wurtzite cadmium telluride | r2SCAN+rVV10 | compression modulus: 42 GPa [lab value: CdTe (cubic ZnS type, F-43m): bulk modulus 42 GPa (mean cation polyhedral modulus, equals crystal's by symmetry)]
Mg2GeO4 in Fd-3m, temperature: 300, grain: 50, mass of: Ge, mass: 28.1 | Boltzmann equation in r2SCAN, with Ge's mass set to 28.1 | mean phonon thermal conductivity κph for 50 nm grains at 300 K from the Boltzmann transport equation with r2SCAN force constants and an altered mass for one atomic species: 17.47 W/m-K
bromine trifluoride (BrF3) in Cmc21 | HSE06+D3 | net magnetic moment μ: 0.00 μB/atom
AlN2Zr4 in Cmcm | DFT-r2SCAN | net magnetic moment μ: 0.00 μB/atom
BiRbTe2 in R-3m, (10-11) surface | r2SCAN+rVV10 | surface energy per unit area: 0.38 J m-2
CaIn4Pd in Cmcm, (112) surface | DFT-r2SCAN | WF: 3.94 eV
rock-salt yttrium monotelluride | r2SCAN+rVV10 | modulus of rigidity: 27 GPa | elastic modulus: 71 GPa
Co2NZr6 in P21/c, (10-3) surface, NM calculation | DFT-r2SCAN | WF: 3.75 eV